SrMg6Zn2 (P4/mmm) was studied in r2SCAN, where its wavelength (dip in reflectance) equals 670 nm and its reflectance (dip in reflectance) equals 76 %. Within r2SCAN, LaAu2ZnGa2 (P-3m1) is found to have a wavelength (dip in reflectance) of 470 nm and a reflectance (dip in reflectance) of 48 %. YPt3As (I4mm) was studied in r2SCAN, where its wavelength (dip in reflectance) equals 570 nm and its reflectance (dip in reflectance) equals 44 %. Within r2SCAN, Hf2Ni2Ag (P4/mbm) is found to have a wavelength (dip in reflectance) of 430 nm and a reflectance (dip in reflectance) of 45 %.